Relaxed structures from a DFT study of an O vacancy holding one H in amorphous In-Ga oxide (In:Ga = 2:1)

They can include metastable forms and reference structures, such as a clean host or a free molecule. Learned potentials proposed many of the starting structures, and made any amorphous part.

A periodic cell (Ga24HIn48O107, charge +1), relaxed in r2SCAN:
180
Lattice="13.109 0 0 0 13.109 0 0 0 13.109" pbc="T T T"
In 10.314 1.037 0.021
O 6.447 0.923 0.107
O 5.622 6.844 0.077
O 1.597 9.992 0.157
In 3.7 10.334 0.201
In 0.25 11.543 0.342
O 0.776 5.168 0.622
O 0.733 2.163 0.844
O 7.126 4.312 0.793
Ga 10.573 9.398 0.771
O 8.895 12.574 0.788
O 4.373 2.84 0.863
O 10.706 4.861 0.901
O 11.285 7.679 0.91
O 3.367 12.254 0.899
O 8.786 2.195 0.984
In 7.127 9.337 1.094
In 4.675 0.711 1.172
In 12.52 3.796 1.339
In 0.431 7.218 1.375
In 2.626 4.588 1.623
O 5.029 9.572 1.674
O 11.821 10.431 1.704
In 9.049 4.017 1.839
O 9.099 9.949 1.837
Ga 5.703 3.769 1.913
O 2.592 6.876 1.884
In 4.727 7.304 1.924
In 7.6 0.658 2.021
O 11.2 0.751 2.133
O 0.834 12.348 2.163
O 8.874 6.041 2.325
Ga 10.647 6.611 2.29
In 10.28 11.983 2.294
O 5.956 12.48 2.33
In 0.152 1.187 2.53
O 4.492 5.04 2.503
O 6.72 7.788 2.556
Ga 2.599 12.409 2.597
O 12.339 5.973 2.72
O 0.705 8.613 2.902
O 3.47 0.921 2.953
O 6.265 2.298 2.994
O 12.045 3.071 3.243
O 1.548 3.728 3.226
O 10.23 8.027 3.517
O 8.874 0.132 3.616
Ga 7.596 6.562 3.572
In 5.455 10.893 3.617
O 9.199 3.3 3.722
In 12.451 9.873 3.723
O 3.302 11.086 3.673
O 6.572 5.003 3.794
In 2.257 7.613 3.82
Ga 9.258 9.628 3.781
In 10.536 1.782 4.021
O 10.621 10.885 4.117
O 4.289 7.215 4.168
O 7.59 10.455 4.157
O 0.868 1.064 4.435
In 12.805 4.742 4.373
In 4.901 1.211 4.471
Ga 4.763 5.397 4.484
Ga 1.945 2.618 4.711
In 7.451 3.287 4.702
O 0.581 11.279 4.761
O 1.191 6.317 5.066
O 5.793 12.568 5.102
O 11.294 0.255 5.203
O 3.397 4.345 5.217
Ga 2.28 10.714 5.184
O 8.013 7.07 5.286
O 11.131 5.493 5.357
In 7.961 12.559 5.418
O 2.395 8.882 5.508
O 5.233 9.754 5.547
In 10.31 7.378 5.551
O 12.022 8.773 5.617
Ga 13.055 12.874 5.625
O 3.272 1.719 5.688
O 9.352 9.304 5.812
O 5.912 2.547 5.877
O 8.543 1.48 6.041
O 0.832 3.668 5.964
In 7.301 9.408 6.056
O 11.037 2.653 6.164
O 5.383 5.951 6.206
O 8.049 4.459 6.399
Ga 1.883 5.184 6.426
In 4.464 7.946 6.39
In 0.65 8.011 6.492
In 10.854 10.622 6.526
O 2.966 11.618 6.608
Ga 10.31 0.864 6.734
Ga 7.147 6.112 6.767
In 4.224 3.364 6.996
In 10.237 4.45 6.959
In 5.08 11.6 6.974
O 9.489 12.247 7.042
O 0.663 0.811 7.059
O 7.146 11.305 7.052
O 12.368 11.831 7.113
O 6.569 8.01 7.389
In 2.719 0.458 7.476
O 9.847 6.583 7.536
In 7.503 2.626 7.568
In 12.772 2.592 7.551
O 0.786 6.296 7.624
O 0.768 9.625 7.725
O 3.147 5.059 7.753
O 4.8 0.382 7.946
O 2.687 2.44 8.148
O 3.259 7.904 8.109
O 11.127 1.144 8.382
O 11.875 4.233 8.408
O 10.675 9.583 8.394
O 5.732 3.351 8.543
O 4.582 10.37 8.603
O 9.122 3.612 8.661
O 7.044 5.914 8.717
Ga 10.164 7.891 8.743
In 2.565 10.067 8.652
In 8.128 11.956 8.837
O 7.87 1.043 8.905
In 12.936 12.912 8.859
Ga 2.991 6.33 9.05
Ga 6.972 7.975 9.192
O 1.988 12.231 9.179
In 12.867 5.738 9.346
In 12.599 9.566 9.342
O 7.49 9.908 9.48
In 5.535 1.135 9.74
O 0.504 1.704 9.677
O 11.759 7.547 9.75
Ga 5.856 4.753 9.782
In 9.746 1.857 9.894
Ga 2.248 2.448 9.9
O 8.739 7.647 9.896
In 8.775 5.272 9.97
O 12.275 11.417 10.142
H 3.564 3.627 10.151
O 4.457 5.928 10.219
O 1.628 6.011 10.292
O 1.368 9.359 10.271
O 6.422 12.407 10.326
In 5.559 10.446 10.447
O 5.828 8.277 10.611
O 9.223 11.572 10.739
O 3.462 1.141 10.774
Ga 2.591 12.562 10.943
O 11.257 0.795 11.059
O 5.822 2.774 11.086
O 7.055 5.089 11.2
Ga 10.956 12.033 11.201
O 9.372 3.531 11.264
In 8.621 9.468 11.253
O 12.324 5.234 11.4
O 3.799 11.205 11.389
O 1.554 3.251 11.501
O 8.664 1.087 11.598
Ga 4.715 7.16 11.619
O 9.724 6.017 11.777
In 0.116 1.669 11.882
Ga 1.367 5.113 11.927
In 11.437 7.294 11.883
Ga 1.682 8.72 11.905
In 3.929 3.283 11.958
O 10.648 9.369 12.01
O 1.104 12.881 11.995
Ga 10.778 4.386 12.134
O 3.468 8.367 12.232
In 7.584 12.497 12.152
In 7.519 2.727 12.317
O 0.402 7.535 12.424
O 6.916 10.499 12.39
O 3.163 5.086 12.697
O 11.578 2.767 12.76
In 7.628 6.233 12.882
O 8.294 8.166 12.939
O 11.417 12.175 12.978

A periodic cell (Ga24HIn48O107, charge +1), relaxed in HSE06:
180
Lattice="13.109 0 0 0 13.109 0 0 0 13.109" pbc="T T T"
O 5.505 6.805 0.014
In 10.346 1.011 0.065
O 1.601 10.052 0.138
O 6.535 0.812 0.178
In 3.702 10.327 0.197
In 0.263 11.587 0.348
O 0.792 5.184 0.525
O 0.701 2.232 0.802
O 4.492 2.736 0.843
O 7.138 4.306 0.792
Ga 10.587 9.396 0.803
O 10.655 4.848 0.88
O 11.236 7.653 0.928
O 3.422 12.236 0.918
O 8.96 12.545 0.857
O 8.805 2.175 1.021
In 7.128 9.296 1.111
In 4.75 0.652 1.214
In 12.489 3.849 1.267
In 0.416 7.207 1.326
In 2.609 4.576 1.64
O 5.033 9.534 1.654
O 11.818 10.454 1.723
O 9.09 9.885 1.847
Ga 5.715 3.725 1.919
In 9.033 4.016 1.859
O 2.567 6.831 1.882
In 4.701 7.271 1.89
In 7.651 0.619 2.076
O 0.872 12.426 2.129
O 11.235 0.748 2.162
Ga 10.671 6.618 2.35
In 10.322 11.992 2.364
O 5.999 12.455 2.387
In 0.185 1.254 2.496
O 4.493 4.989 2.495
O 8.967 5.968 2.538
O 6.71 7.663 2.47
Ga 2.623 12.42 2.593
O 12.374 5.927 2.668
O 0.675 8.57 2.88
O 3.514 0.909 2.968
O 6.287 2.282 3.032
O 12.055 3.108 3.192
O 1.571 3.722 3.239
O 10.329 8.068 3.544
Ga 7.578 6.537 3.593
In 5.457 10.893 3.641
O 8.883 0.095 3.68
O 9.164 3.213 3.708
In 12.447 9.827 3.744
O 3.312 11.1 3.675
O 6.558 4.985 3.833
In 2.217 7.583 3.811
Ga 9.269 9.622 3.785
In 10.594 1.816 4.024
O 4.251 7.206 4.124
O 7.563 10.358 4.125
O 10.639 10.87 4.137
O 0.851 1.093 4.412
In 12.812 4.737 4.361
In 4.916 1.219 4.494
Ga 4.755 5.404 4.472
Ga 1.945 2.612 4.729
In 7.458 3.286 4.737
O 0.578 11.288 4.731
O 1.179 6.319 5.118
O 5.808 12.584 5.131
O 11.292 0.289 5.212
O 3.412 4.353 5.237
Ga 2.275 10.729 5.172
O 11.149 5.505 5.334
O 8.011 7.109 5.279
O 2.371 8.894 5.457
O 5.227 9.78 5.549
In 7.95 12.62 5.48
In 10.349 7.399 5.559
O 12.069 8.757 5.649
Ga 13.054 12.885 5.6
O 3.28 1.726 5.695
O 9.368 9.317 5.815
O 5.92 2.552 5.912
O 0.838 3.674 5.964
In 7.315 9.435 6.044
O 8.531 1.51 6.104
O 11.039 2.681 6.158
O 5.382 6.021 6.173
O 8.054 4.485 6.409
Ga 1.908 5.167 6.426
In 4.464 7.978 6.357
In 0.703 8.023 6.538
In 10.854 10.633 6.539
O 2.973 11.633 6.595
Ga 10.302 0.89 6.737
Ga 7.148 6.155 6.724
O 0.68 0.817 7.034
In 4.235 3.362 7.008
In 10.259 4.482 6.957
In 5.083 11.595 6.98
O 7.154 11.32 7.059
O 12.361 11.855 7.087
O 9.492 12.263 7.061
O 6.554 8.074 7.367
In 2.728 0.461 7.481
O 9.896 6.609 7.507
In 12.763 2.579 7.55
In 7.508 2.682 7.619
O 0.766 9.66 7.731
O 3.164 5.062 7.757
O 0.915 6.348 7.753
O 4.807 0.365 7.966
O 3.216 7.962 8.025
O 2.745 2.43 8.179
O 11.941 4.279 8.334
O 11.118 1.175 8.374
O 10.697 9.58 8.378
O 5.732 3.45 8.553
In 2.56 10.101 8.647
O 4.57 10.406 8.622
O 9.153 3.653 8.672
O 7.04 5.997 8.659
Ga 10.169 7.897 8.742
In 12.944 12.903 8.83
O 7.877 1.065 8.924
In 8.156 11.948 8.853
Ga 2.813 6.402 8.959
Ga 6.985 8.045 9.159
O 2.001 12.242 9.183
In 12.6 9.558 9.344
In 12.826 5.742 9.408
O 7.505 9.925 9.486
O 0.509 1.671 9.622
Ga 5.734 4.965 9.624
In 5.583 1.058 9.741
O 11.743 7.568 9.766
In 9.736 1.845 9.911
Ga 2.251 2.41 9.904
O 8.733 7.66 9.869
In 8.664 5.245 9.986
O 4.332 6.074 10.124
O 12.28 11.418 10.112
H 3.658 3.649 10.227
O 1.374 9.354 10.247
O 6.49 12.376 10.343
O 1.58 6.023 10.353
In 5.567 10.473 10.446
O 5.833 8.322 10.586
O 9.258 11.543 10.729
O 3.46 1.143 10.784
O 11.287 0.806 11.019
Ga 2.59 12.569 10.954
O 5.921 2.529 11.144
O 6.87 5.104 11.099
Ga 10.976 12.057 11.175
O 9.249 3.492 11.273
In 8.594 9.439 11.276
O 1.469 3.253 11.387
O 12.092 5.275 11.363
O 3.822 11.23 11.403
Ga 4.67 7.239 11.549
O 8.752 1.004 11.643
In 0.079 1.683 11.837
O 9.543 5.985 11.797
In 4.097 3.166 11.945
Ga 1.55 5.032 11.917
In 11.327 7.257 11.9
Ga 1.625 8.761 11.906
O 10.582 9.322 12.05
O 1.108 12.919 11.996
Ga 10.65 4.367 12.132
O 3.41 8.388 12.225
In 7.655 12.44 12.19
In 7.553 2.595 12.379
O 0.286 7.661 12.433
O 6.946 10.488 12.411
O 11.528 2.762 12.729
O 3.232 4.898 12.744
In 7.488 6.196 12.793
O 8.174 8.11 12.902
O 11.454 12.194 12.945
